Computed values

LDA run on GaMg4NbO8 in F-43m (remark: doubtful: it includes the strain energy of another functional's geometry) finished: heat of formation = -2.89 eV atom⁻¹